Calculated properties

monoclinic HfO2, C-on-O substitution next to the H interstitial (C_O–H_i), O site type: 4 × Hf at mean 2.20 Å, spin polarization 1 μB at q = 0 and 0 μB at q = -1, metastable minimum used for q = 0 by DFT-r2SCAN (remark: one charge is never the lowest (negative U); such energies were too low in their lab check) → vertical emission energy for radiative electron capture at charge state 0 1.66 eV, vertical photoionization energy for electron emission from charge state -1 3.63 eV